r2SCAN gives orthorhombic Al3AsV12 (No. 47) a mean Bader basin volume V_Bader of V of 12.9 Å³, a mean Bader basin volume V_Bader of Al of 14.8 Å³ and a mean Bader basin volume V_Bader of As of 19.1 Å³.

r2SCAN gives rhombohedral Nb7Pt (No. 166) a reflectivity (450 nm) of 58 %, a reflectivity (550 nm) of 65 %, a reflectivity (633 nm) of 68 % and a reflectivity (650 nm) of 68 %.

r2SCAN predicts that trigonal Ag4Mg3Sc2 (No. 164) has a 3d orbital population per Sc atom (occupied states) of 2.0, a Sc 3d-band center vs. EF (occupied states) of -1.62 eV, a 4d orbital population per Ag atom (occupied states) of 9.8 and an Ag 4d-band center vs. EF (occupied states) of -5.30 eV.

r2SCAN+rVV10 predicts that monoclinic Se3Sn4Te (No. 6) has a CBM effective mass of 0.26 m0.

r2SCAN+rVV10 predicts that monoclinic C15H14N2O3 (No. 15) has an average Bader charge of C of 0.35 e, an average Bader charge of H of 0.07 e, an average Bader charge of O of -1.21 e and an average Bader charge of N of -1.29 e.

r2SCAN predicts that NiCu3 (C2/m) has an ωp of 6.21 eV, a √⟨v_F²⟩ of 5.83 ×10⁵ m/s, a product of electrical resistivity ρ and carrier mean free path λ of 7.71 ×10⁻¹⁶ Ω m², a lowest free-carrier plasma energy of 5.97 eV, a max. plasma freq. of 6.40 eV and a ρλ along the most favorable axis of 6.86 ×10⁻¹⁶ Ω m².

HSE06 predicts that monoclinic C7H6CdN4S2 (No. 14) has a calculated min. direct gap of 3.71 eV and a calculated band-gap energy (incl. SOC) of 3.65 eV.

r2SCAN gives MgZr2Ir3 (P4/mmm) an interband ε2 at 0.5 eV of 50, an interband ε2 at 0.75 eV of 39, an interband ε2 at 1 eV of 25, an interband ε2 at 1.25 eV of 25, an interband ε2 at 1.5 eV of 24 and an interband ε2 at 2 eV of 22.